Computed values

Compound, Method, Remark, Result, measured
β-MoTe2(001) on Ca3BiN(110), r2SCAN+rVV10, this method failed a lab check: work of separation, work per unit area to separate the interface into two free surfaces 0.653 J/m^2, -
"rhombohedral LaAlO3(11-20) with a Nb3Te4(10-10) overlayer, coincidence cell 2", r2SCAN+rVV10 with HSE06 band edges, this method failed a lab check: a barrier's change between two metals on one substrate, electron barrier height 1.11 eV; hole barrier height 4.13 eV, -
ThTe(110) on Ca3PN(110), r2SCAN+rVV10, -, minimum atom–atom distance between film and substrate 2.13 Å; interface dipole 1.56 eV, -
YPd3(111) on WC(11-20), r2SCAN+rVV10, -, work per unit area to separate the interface into two free surfaces 4.25 J/m^2; minimum atom–atom distance between film and substrate 2.30 Å; contact potential V_c -0.668 eV, -
Ti9Se2(010) on Au(111), r2SCAN+rVV10, -, work per unit area to separate the interface into two free surfaces 2.33 J/m^2; minimum atom–atom distance between film and substrate 2.68 Å; contact potential V_c -1.22 eV, -
Ti5Se4(110) on Ni3Se2(10-11), r2SCAN+rVV10, -, work per unit area to separate the interface into two free surfaces 0.965 J/m^2; minimum atom–atom distance between film and substrate 2.42 Å; contact potential V_c -1.05 eV, -
Ge/Si on Si0.03Ge0.97(001), HSE06 + SOC, -, electron barrier from Ge into Si -0.765 eV; hole barrier from Ge into Si 0.536 eV; calculated bandgap of Ge 0.715 eV; calculated bandgap of Si 0.486 eV, "the interface of Si with Ge: conduction band offset 0.26 eV (in size, capacitance-voltage), valence band offset 0.74 eV (in size, Ge grown on Si, not strain-free)"
Ge2Sb2Te5(0001) deposited on GdNbO4(010), r2SCAN+rVV10 with HSE06 band edges, 4f levels left out, hole barrier from Ge2Sb2Te5 into GdNbO4 3.28 eV; electron barrier from GdNbO4 into Ge2Sb2Te5 -1.58 eV, -
1L-CaFI/1L-MoS2, r2SCAN+rVV10 with HSE06 band edges, -, electron barrier from MoS2 into CaFI 2.38 eV, -
La2Si2O7(011) on MgGeN2(010), r2SCAN+rVV10, -, work per unit area to separate the interface into two free surfaces 1.30 J/m^2; minimum atom–atom distance between film and substrate 1.98 Å; interface dipole -2.68 eV, -
cubic ZnS(110) deposited on LiO(11-20), r2SCAN+rVV10 with HSE06 band edges, -, hole barrier from ZnS into LiO 0.606 eV; electron barrier from LiO into ZnS -0.352 eV, -
CeO2(111) with a LaCu2(0001) overlayer, r2SCAN+rVV10 with HSE06 band edges, this method failed a lab check: a barrier's change between two metals on one substrate, electron barrier height 0.707 eV; hole barrier height 2.77 eV, -